Simulation summary

compound  system  method  remark  result
clean, flat fcc Cu(221) surface  single primitive cell in the surface plane, no lateral supercell  LAK + Boltzmann transport  the same calculation in r2SCAN missed its lab check  diffuse scattering fraction 1 - p (0 for specular scattering) 0.327; surface-scattering contribution to the resistivity–thickness product per surface, thick-film limit, averaged over current directions 4.03 μΩ cm nm; Δρ·d per surface, thick-film limit, I ∥ [1-10] 1.71 μΩ cm nm; Δρ·d per surface, thick-film limit, I ∥ [11-4] 6.35 μΩ cm nm; drift-momentum loss fraction 1 − p on electron scattering, as calculated before relaxation (specular = 0) 0.325; resistivity size-effect coefficient per surface, Δρ × t, thick-film limit, diffuse limit (p = 0) 12.33 μΩ cm nm
D022 Al3Hf(112) with a flat, clean surface  surface cell area 116 Å²  LAK + Boltzmann transport  the same calculation in r2SCAN missed its lab check on pure metals  diffuse scattering fraction 1 - p (0 for specular scattering) 0.717; surface-scattering contribution to the resistivity–thickness product per surface, thick-film limit, averaged over current directions 18.96 μΩ cm nm; Δρ·d per surface, thick-film limit, I ∥ [11-1] 20.24 μΩ cm nm; Δρ·d per surface, thick-film limit, I ∥ [1-10] 17.67 μΩ cm nm; drift-momentum loss fraction 1 − p on electron scattering, as calculated before relaxation (specular = 0) 0.720; resistivity size-effect coefficient per surface, Δρ × t, thick-film limit, diffuse limit (p = 0) 26.44 μΩ cm nm